{"compound": "interstitial hydrogen in an m-HfO2(001) stack contacted on both sides by TaC(001) electrodes", "system": "at interface 1, 1.9 Å away from the last atomic plane of the electrode, 7.5×10¹³ cm⁻²", "method": "DFT-r2SCAN", "remark": "one site in one model; not checked against measurements", "formation energy with the electron reservoir at the electrode Fermi level and H2 molecules as the atomic reservoir [eV]": -0.17}
{"compound": "gas-phase reaction WF4 + H2 → WHF3 + HF", "method": "PBE0-D3(BJ)", "magnitude of the imaginary frequency at the transition state [cm-1]": 920, "R(H-H) at the transition state, bond breaking [Å]": 1.026, "TS W-F bond distance (cleaving bond) [Å]": 2.123, "interatomic distance between fluorine and hydrogen in the transition state, for the bond that forms [Å]": 1.187, "interatomic distance between tungsten and hydrogen in the transition state, for the bond that forms [Å]": 1.798}
{"compound": "the reaction SiCl2N(CH3)2* → N(CH3)2* + SiCl2* on Si-terminated C49-TiSi2(021) (axes a < c < b)", "method": "harmonic transition-state theory on RPBE//rev-vdW-DF2", "remark": "the barrier may be too low, as DFT didn't follow the whole path", "200 °C forward rate constant, log10(k/s⁻¹)": 10.3, "300 °C forward rate constant, log10(k/s⁻¹)": 10.9, "400 °C forward rate constant, log10(k/s⁻¹)": 11.3, "log10 of the backward rate constant in site⁻¹ s⁻¹ at 300 °C and unit coverages": 7.7}
{"compound": "reaction Co(iPr-dad)2(g) + SiCl4(g) → CoSi(s) + 4 CH3CHCH2(g) + 4 HCN(g) + 4 HCl(g)", "system": "iPr-dad: 1,4-diisopropyl-1,4-diazabutadiene", "method": "r2SCAN+rVV10//rev-vdW-DF2", "remark": "this method missed its lab check, putting depositions too far uphill", "electronic energy of reaction [eV]": 11.28, "reaction Gibbs energy at 200 °C with all gaseous species at partial pressures of 1 bar [eV]": 2.37, "reaction Gibbs energy at 300 °C with all gaseous species at partial pressures of 1 bar [eV]": 0.73, "reaction Gibbs energy at 400 °C with all gaseous species at partial pressures of 1 bar [eV]": -0.90}
{"compound": "monoclinic hafnium oxide", "system": "Mo incorporated on the Hf sublattice, overall spin moment 1 μB when the defect charge is +1, 2 μB when it is 0", "method": "DFT-HSE06", "remark": "such values missed their lab check", "lattice relaxation energy in charge state +1, starting from the relaxed structure of charge state 0 [eV]": 0.98, "Huang–Rhys factor on the q = +1 potential energy surface, starting from the q = 0 structure": 20, "effective vibrational energy ħΩ of the charge +1 state along the +1/0 configuration coordinate [meV]": 43, "lattice relaxation energy in charge state 0, starting from the relaxed structure of charge state +1 [eV]": 1.05, "Huang–Rhys factor on the q = 0 potential energy surface, starting from the q = +1 structure": 22, "effective vibrational energy ħΩ of the charge 0 state along the +1/0 configuration coordinate [meV]": 42}
{"compound": "bare Cu(111)", "system": "H2 adsorbed on a full inhibitor layer of ethanethiol (bound by EtSH → C2H5S* + ½ H2; 6.1 per nm²), 1.48 nm² cell", "method": "transition-state theory on optB88-vdW//r2SCAN+rVV10", "remark": "r2SCAN+rVV10 missed its lab check on layers' densities and losses", "150 °C rate constant for desorption as the intact molecule, as log10(k/s⁻¹)": 11.4, "250 °C rate constant for desorption as the intact molecule, as log10(k/s⁻¹)": 11.3, "350 °C rate constant for desorption as the intact molecule, as log10(k/s⁻¹)": 11.3, "450 °C rate constant for desorption as the intact molecule, as log10(k/s⁻¹)": 11.2}
{"compound": "Si(100)-(2×1), with one OH and one H on each dimer, and every OH on the same side of the row", "system": "reaction O-H* + SiH(NMe2)3 → O-SiH(NMe2)2* + HNMe2 (first ligand exchange), 1.18 nm² cell", "method": "HSE06-D3(BJ)//r2SCAN+rVV10", "remark": "r2SCAN+rVV10 missed its lab check on barriers", "forward barrier from the adsorbed state [eV]": 0.41, "barrier height measured from the separated reactants [eV]": -0.41, "E_a,rev (from adsorbed products) [eV]": 1.27, "effective activation barrier E_eff (maximum height of any state above any preceding state, desorption included) [eV]": 0.44}
{"compound": "the reaction Al(N(CH3)2)3Cl* → Al(N(CH3)2)3* + Cl* on Al-terminated RuAl(100)", "method": "rev-vdW-DF2", "remark": "this method puts whole depositions too far uphill", "reaction energy relative to isolated adsorbed species, without coadsorbate interactions [eV]": 0.14}